First-principles data

[vdW-DF3-opt1] InGaAlP₃ (Pm), neutral vacancy on the In sublattice (V_In) (site 1 of 2), 24-atom host supercell, chemical potentials taken from the elemental phases (remark: doubtful: it includes the strain energy of another functional's geometry): formation energy E_f = 3.73 eV
[DFT (r2SCAN)] TiIrGe (Pnma), neutral vacancy on the Ge sublattice (V_Ge), 24-atom host supercell, chemical potentials taken from the elemental phases: formation energy E_f = 2.19 eV
[hybrid DFT (HSE06)] CaLaZn (I4mm), (110) surface, 12.7 Å film: vacuum work function = 2.89 eV
[DFT-PBEsol] ZnGaAlO4 (Imma): lattice parameter a = 5.774 Å, lattice constant b = 5.849 Å, lattice constant c = 8.243 Å, D_calc = 5.394 g/cm3, mean NN distance = 1.937 Å, mean Zn–neighbor distance (4 nearest neighbors) = 1.964 Å
[DFT (r2SCAN)] V₄AuAlC₂ (11-20) (P-6m2), t_film = 7.2 Å: DOS near EF (about ±0.2 eV) = 0.742 states/eV per atom
[DFT-PBEsol] Hg₂Zn₂OF₆ (Fd-3m): computed largest spacing between adjacent energy levels near the Fermi level = 0.832 eV, computed gap between the highest occupied and lowest unoccupied levels = 0.832 eV
[AM05] rutile magnesium fluoride: computed band gap Eg = 6.67 eV [experimental value: band gap = 12.0 eV]
[DFT (LDA)] Sn₇SiGe₈ (Cm): DOS near EF (about ±0.4 eV) = 0.124 states/eV per atom
[r2SCAN+D3(BJ)] Zr2WMoS8 (Pm), Nb substituting for Zr (site 2 of 2), 1 in 8: substitutional energy = 0.57 eV
[v2-sregTM] ScTiP (100) (P4/nmm), t_film = 13.0 Å: computed band gap Eg = 0.00 eV
[r2SCAN+D3(BJ)] BaGaGeH (11-20) (P3m1), t_film = 8.6 Å: ionization potential = 3.65 eV
[SevenNet-0 (machine-learned potential)] Ba₃OS₂ (P-3m1), neutral vacancy on the Ba sublattice (V_Ba) (next to 3 O and 3 S), 24-atom host supercell, chemical potentials taken from the elemental phases: formation energy E_f = 5.41 eV
[vdW-DF-cx] Ga₃PAs₂ (Pm), neutral P self-interstitial (Pᵢ), 24-atom host supercell, chemical potentials taken from the elemental phases (remark: doubtful: it includes the strain energy of another functional's geometry): formation energy E_f = 3.54 eV
[DFT-PBEsol] ZrMnPt2 (P4/mmm), neutral Pt vacancy, 32-atom cell, from the pure elements: formation energy E_f = 2.99 eV
[DFT (r2SCAN)] Ta6Co7 (R-3m), Ni substituting for Co (6-fold site), 1 in 28: substitutional energy = -0.27 eV
[HSE03] BaMnP (100) (P4/nmm), t_film = 3.8 Å: total magnetic moment per atom = 1.21 μB/atom
[DFT (r2SCAN)] GeSi₁₁C₂ (Cm), neutral antisite Si on the C sublattice (Si_C) (site 2 of 2), 28-atom host supercell, chemical potentials taken from the elemental phases: formation energy E_f = -0.95 eV
[DFT (r2SCAN)] HfNbWC₃ (P3m1): lattice parameter a = 3.177 Å, lattice constant c = 7.744 Å, D_calc = 12.05 g/cm3, mean NN distance = 2.226 Å, min. internuclear distance = 2.182 Å
[PET-MAD-S 1.6 (machine-learned potential)] Nb₄AuSiC₂ (P-6m2), neutral vacancy on the C sublattice (V_C), 32-atom host supercell, chemical potentials taken from the elemental phases: formation energy E_f = 2.28 eV
[DFT (LDA)] indium(I) selenide (0001) (P-3m1), t_film = 11.1 Å: DOS near EF (about ±0.2 eV) = 0.425 states/eV per atom
[DFT (LDA)] L12 PdCu₃: DOS near EF (about ±0.4 eV) = 0.365 states/eV per atom
[r2SCAN+rVV10] molybdenum nitride trichloride (P-1), neutral vacancy on the Cl sublattice (V_Cl) (site 4 of 6), cell size N_atoms = 40: mean radial displacement of the defect's first coordination shell (positive outward) = 0.314 Å, maximum host-atom displacement = 0.369 Å
[DFT-PBEsol] Mg6AuGa, (100) film, about 7 Å thick ({110} on the underlying tetragonal axes), with Li for the outermost Mg: vacuum work function = 3.36 eV
[MACE-MPA-0 (machine-learned potential)] La₃CoGa₃Ge₂ (P-62m) (remark: without LO-TO splitting): ω_max(Γ) = 168 cm-1